hydrogen interstitial defect in a-In-Ga-O, In/Ga = 1/1, +1 charge state, OH with O bonded to In×3 (2.18/2.22/2.38 Å), d(H···O) = 2.14 Å to the next O by r2SCAN (remark: a learned potential made the glass; this method's wavenumbers just missed their lab check) → harmonic vibrational frequency of the O-H stretch 3499 cm-1, O–H bond distance 0.980 Å, Q_B(H) 0.61 e
a-In-Ga-Zn-O (In:Ga:Zn = 10:1:1) containing an H_i defect, +1 charge state, OH with O bonded to Zn (2.12 Å) and In×2 (2.19/2.20 Å), d(H···O) = 2.13 Å to the next O by r2SCAN (remark: a learned potential made the glass; this method's wavenumbers just missed their lab check) → harmonic vibrational frequency of the O-H stretch 3450 cm-1, O–H bond distance 0.982 Å, Q_B(H) 0.61 e